Computed values

Q: What does r2SCAN give for the (001) surface plane of HfZrO (P2$_{1}$/c, no. 14)?
A: The workfunction is 3.2 eV.

Q: What does G0W0 from r2SCAN give for chalcopyrite lithium indium ditelluride (I$\bar{4}$2d, no. 122)?
A: The minimum direct gap from r²SCAN-based G₀W₀ is 2.74 eV and the energy difference between the lowest direct and fundamental quasiparticle gaps (G₀W₀, r²SCAN starting point) is 0.00 eV.
In the lab, it shows a band gap of 1.5 eV (tetragonal, direct).